Within r2SCAN+rVV10 with HSE06 band edges, P-62m CaAgP(10-10) on P-3m1 Ge2As2Te5(0001) is found to have a valence offset (film less substrate) of 0.51 eV and a conduction offset (film less substrate) of 0.24 eV. Within DFT-r2SCAN, Rb2AmO3 (C2/m) is found to have an electrons per atom (filled shells, O 2p) of 4.9 and a band centre from the valence band top (filled shells, O 2p) of -2.60 eV. La3MnGa3Ge2 (P-62m) was studied in r2SCAN + SOC, where its orbital moments (spins along c, Mn) equals -0.009 μB and its orbital moments (spins along a, Mn) equals 0.004 μB. Within HSE06 + SOC, tetragonal Cd5OS4 (I-4m2, no. 119) is found to have a undoped Seebeck coefficient (900 K) of -759 μV/K. Within r2SCAN + SOC, conduction-band electrons in trigonal WMo2Te4Se2 (P3m1, no. 156) (remark: The undoped crystal's own electrons and holes change the coefficient by 10 μV/K or more up to 10¹⁸ per cm³ at 600 K and up to 10¹⁹ at 900 K, and the second set's often at heavier doping and lower temperature too. Those values hang on the gap, and on giving electrons and holes the same relaxation time. r2SCAN usually makes a gap too narrow. HSE06 gives these bands a gap of 0.71 eV) is found to have a Seebeck coefficient at 600 K (doping 1e+21 per cm³) of -65 μV/K. orthorhombic NaBaP3O9 (P212121, no. 19) (at 600 K) was studied in DFT-r2SCAN, where its four phonon percent of heat carrying phonons scattering equals 18 and its tunnelling percent of conductivity equals 48. Within DFT-r2SCAN, CaAu2GaAl (I-4m2) is found to have a quadrupole coupling size (Au) of 119 MHz and a highest NQR line (Au) of 60.0 MHz. The Nb_i defect in orthorhombic magnesium niobium oxide Mg3Nb2O8 (Cmce, no. 64) was studied in r2SCAN with HSE06 band edges, where its transition level above valence band (+5/+4) equals 2.45 eV, its transition level below conduction band (+5/+4) equals 3.66 eV, its transition level above valence band (+2/+1) equals 4.00 eV, its transition level below conduction band (+2/+1) equals 2.11 eV, its transition level above valence band (-1/-2) equals 5.56 eV and its transition level below conduction band (-1/-2) equals 0.55 eV. Within r2SCAN+rVV10, rhombohedral rubidium iridium chloride RbIrCl6 (R-3m, no. 166) is found to have a quadrupole coupling size (Ir) of 651 MHz and a highest NQR line (Ir) of 325 MHz. Within r2SCAN with HSE06 band edges, the Bi_Si defect in alpha-quartz silicon dioxide (in the growth that favours it most) is found to have a formation energy with Fermi level at valence band top (charge +1) of 1.15 eV. rhombohedral rubidium gold antimonide Rb3Au3Sb2 (R-3m, no. 166) was studied in r2SCAN+rVV10, where its field gradient Vzz (Au) equals -43.3 ×10²¹ V/m², its field gradient's asymmetry (Au) equals 0.20, its quadrupole coupling size (Au) equals 572 MHz and its highest NQR line (Au) equals 288 MHz. Within DFT-r2SCAN, hexagonal gold niobium vanadium sulfide Au2NbVS4 (P-6m2, no. 187) is found to have a field gradient Vzz (Au) of -40.4 ×10²¹ V/m², a field gradient's asymmetry (Au) of 0.01, a quadrupole coupling size (Au) of 535 MHz and a highest NQR line (Au) of 267 MHz. the ZrO2 (001) (P42/nmc)/SrBi2Ta2O9 (100) (Cmc21) interface was studied in r2SCAN+rVV10 with HSE06 band edges, where its valence offset (film less substrate) equals -0.22 eV and its conduction offset (film less substrate) equals 1.73 eV. Within DFT-HSE06, the Pm_Sr defect in trigonal strontium magnesium copper arsenide Sr3Mg2Cu2As4 (P-3m1, no. 164) (site 1a at 0 0 0) (remark: 4f levels left out) is found to have a transition level above valence band (+1/0) of 0.65 eV, a transition level below conduction band (+1/0) of 0.34 eV, a transition level above valence band (0/-1) of 0.95 eV and a transition level below conduction band (0/-1) of 0.05 eV. triclinic BaCr(BO3)2 (P-1, no. 2) was studied in r2SCAN+U shifted to the HSE06 gap, where its direct absorption at 589 nm equals 14 per μm. triclinic OsTe2Cl12 (P-1, no. 2) was studied in r2SCAN+rVV10, where its field gradient Vzz (Os) equals 31.5 ×10²¹ V/m², its field gradient's asymmetry (Os) equals 0.68, its quadrupole coupling size (Os) equals 655 MHz and its highest NQR line (Os) equals 351 MHz. orthorhombic lithium cobalt iron oxide Li2CoFeO4 (Imma, no. 74) was studied in DFT-HSE06, where its calculated least direct gap equals 2.91 eV. Within DFT-r2SCAN, tetragonal intermetallic Zr2Co2Pt (P4/mbm, no. 127) is found to have a field gradient Vzz (Pt) of 30.7 ×10²¹ V/m² and a field gradient's asymmetry (Pt) of 0.00. amorphous Ni62Nb38 was studied in DFT-r2SCAN (remark: a learned potential made the glass; the density missed its lab check), where its mean coordination by solid-angle shells equals 12.210 and its mean bond length by solid-angle shells equals 2.668 Å. Within DFT-r2SCAN, NiPt5Bi (P4/mmm) is found to have a plasma frequency of 3.89 eV, a rms Fermi velocity of 3.98 ×10⁵ m/s, a resistivity times mean free path of 14.5 ×10⁻¹⁶ Ω m², a lowest plasma frequency of 3.38 eV, a highest plasma frequency of 4.12 eV and a resistivity times mean free path along best axis of 13.1 ×10⁻¹⁶ Ω m². Within DFT-r2SCAN, tetragonal intermetallic CaScTiIr2 (I-4m2, no. 119) is found to have a field gradient Vzz (Ir) of -27.3 ×10²¹ V/m², a field gradient's asymmetry (Ir) of 0.17, a quadrupole coupling size (Ir) of 538 MHz and a highest NQR line (Ir) of 270 MHz. Within r2SCAN + SOC, monoclinic chromium aluminum silicide CrAlSi (Cm, no. 8) is found to have a magnetic anisotropy constant of 0.014 MJ/m³ and a magnetic anisotropy energy of 0.0034 meV per magnetic atom. hexagonal ytterbium gold antimonide YbAuSb (P63mc, no. 186) was studied in DFT-r2SCAN, where its field gradient Vzz (Au) equals 11.1 ×10²¹ V/m², its field gradient's asymmetry (Au) equals 0.00, its quadrupole coupling size (Au) equals 147 MHz and its highest NQR line (Au) equals 73.3 MHz. hexagonal barium scandium telluride Ba3ScTe5 (P63/mcm, no. 193) was studied in r2SCAN + SOC (remark: The undoped crystal's own electrons and holes change the coefficient by 10 μV/K or more up to 10²⁰ per cm³ at 300 K, up to 10²¹ at 600 K and up to 10²¹ at 900 K, and the second set's often at heavier doping and lower temperature too. Those values, of which some even have their sign reversed, hang on the overlap, and on giving electrons and holes the same relaxation time. r2SCAN can close a real gap. HSE06 gives these bands no gap), where its undoped Seebeck coefficient with scattering by density of states (600 K) equals 69 μV/K.